We ran rVV10 on SnSb2Te4 in No. 166 (-1.2% biaxial strain in the (0001) plane) and found that its strain energy is 1.976 meV atom⁻¹ and its mean in-plane stress σ_∥ (positive = tensile) is -0.784 GPa.
When KLi5F6 in C2/m is calculated with HSEsol (remark: doubtful), the hole conductivity effective mass (directional harmonic mean) is 4.000 m0.
We ran hybrid DFT (HSE06) on AlMo4 in No. 87 (remark: without LO-TO splitting) and found that its highest phonon wavenumber at q = 0 (without LO–TO splitting) is 329 cm^-1.
We ran DFT (r2SCAN) on HfCrSi2C4 in No. 156 (on the lattice of HfMoSi2C4) and found that its magnetization M is 0.25 μB per atom.
When ZrAuCuIn in F-43m is calculated with hybrid DFT (HSE06), the density of states N(E) averaged over approximately E_F ± 0.2 eV is 0.316 states/eV per atom, the ⟨v_F⟩ is 7.475 10⁵ m/s, the modulus of rigidity (Hill average) is 40.38 GPa, the E_Hill is 109.8 GPa, the elastic stiffness constant C11 is 154.3 GPa and the elastic stiffness constant C12 is 117.8 GPa.
When NaIn2GaI4 in P2/m (+1.5% uniaxial strain along [001], other dimensions held) is calculated with DFT (r2SCAN), the lowest ω_opt(Γ) (< 0 if imaginary) is 19.11 cm^-1, the average ε_∞ is 5.848 and the polarization-averaged long-wavelength refractive index is 2.418.
We ran MGGAC on rock-salt MgSe in Fm-3m and found that its computed bandgap is 3.10 eV. Experimentally, MgSe (zinc blende, F-43m) has a band gap of 4.05 eV (300 K).
When N2H8AtCl in No. 216 (at 1.5 GPa) is calculated with DFT-PBEsol, the mean atomic volume is 11.0 Å³/atom.
We ran hybrid DFT (HSE06) on Zr2CO in No. 166 (remark: without LO-TO splitting) and found that its highest phonon wavenumber at q = 0 (without LO–TO splitting) is 653 cm^-1.
When BNbO4 in No. 82 is calculated with HSEsol, the computed minimum vertical band gap is 6.508 eV, the modulus of rigidity (Hill average) is 38.46 GPa, the E_Hill is 106.0 GPa, the elastic stiffness constant C11 is 203.0 GPa, the elastic stiffness constant C12 is 103.7 GPa and the elastic stiffness constant C13 is 127.2 GPa.
We ran M06 on CsGaAsH in No. 156 and found that its computed bandgap is 2.17 eV.
We ran DFT (r2SCAN) on CaPtNiGa2 in I-4m2 and found that its mean atomic volume is 17.5 Å³/atom.